Simulation summary

tetragonal Pt8V [I4/mmm] by r²SCAN => DOS near EF (about ±0.4 eV) 0.977 states/eV per atom
Nb3S4 [P63/m], C substituting for S (4-fold site), 12.5% C by HSE12 => DOS near EF (about ±0.4 eV) 0.195 states/eV per atom
tetragonal MoW [P4/nmm] by PBEsol => DOS near EF (about ±0.4 eV) 0.583 states/eV per atom
cubic Ni7Ir [Fm-3m] by SOGGA => DOS near EF (about ±0.4 eV) 1.591 states/eV per atom, spin polarisation near the Fermi level -44.72 %, maximum atom-resolved spin moment 0.813 Bohr magnetons
orthorhombic Au14MnGe [Amm2], Mn_i⁰, 32-atom cell by r²SCAN => DOS near EF (about ±0.4 eV) 0.314 states/eV per atom, spin polarisation near the Fermi level -5.18 %, total spin moment per cell 12.83 Bohr magnetons, maximum atom-resolved spin moment 4.297 Bohr magnetons
cubic RhNb3 [Pm-3n], Ti_Nb, 1 in 24 by r²SCAN => DOS near EF (about ±0.4 eV) 0.788 states/eV per atom
tetragonal Ni4IrLa2Sb3 [P-4m2], Sn_Sb (4-fold site), 16.7% Sn by vdW-DF-C09 => DOS near EF (about ±0.4 eV) 0.922 states/eV per atom
hexagonal VNb2TaN4 [P-6m2], Ta_V⁰, 32-atom cell by optB86b-vdW => DOS near EF (about ±0.4 eV) 0.161 states/eV per atom